First-principles data

Sr2TiSnO6 in #87 / DFT-LDA / formation energy: -3.12 eV atom⁻¹
NbSiC2 in #186 / DFT (PBE) (remark: doubtful: it includes the strain energy of another functional's geometry) / formation energy: 0.10 eV atom⁻¹
LiRuIn2 in #225 / DFT (PBEsol) / formation energy: -0.17 eV atom⁻¹
MgCd3Zn4O8 in #156 / DFT (PBEsol) / formation energy: -1.43 eV atom⁻¹
HfNb2C3 in #12 / SevenNet-l3i5 (machine-learned potential) / formation energy: -0.72 eV atom⁻¹
LiMg2Hg in #225 / vdW-DF-C09 / formation energy: -0.35 eV atom⁻¹
CaSn in #63 / PBE+D3(BJ) / formation energy: -0.70 eV atom⁻¹ [measured: formation enthalpy = -0.824 eV/atom (298 K)]
Li2HCl in #166 / SevenNet-l3i5 (machine-learned potential) / formation energy: -1.03 eV atom⁻¹
Mn4V2O13 in #69 / PBE+U / formation energy: -1.79 eV atom⁻¹
SrGeCO in #156 / r2SCAN meta-GGA / formation energy: 0.13 eV atom⁻¹
CoPdNi2Ge4 in Pm / SevenNet-0 (machine-learned potential) / formation energy: -0.33 eV atom⁻¹
AsCl3 in P212121 / r²SCAN+D3(BJ) / formation energy: -0.88 eV atom⁻¹
ZrMnSi2 in #31 / r2SCAN meta-GGA (remark: doubtful: it includes the strain energy of another functional's geometry) / formation energy: -0.52 eV atom⁻¹
Ho2Mn3Os in #40 / DFT (PBE) / formation energy: -0.11 eV atom⁻¹
Ni2NF in #160 / r2SCAN meta-GGA (remark: doubtful: it includes the strain energy of another functional's geometry) / formation energy: -0.39 eV atom⁻¹
GeBiSbTe4 in I-4m2 / SevenNet-0 (machine-learned potential) / formation energy: -0.08 eV atom⁻¹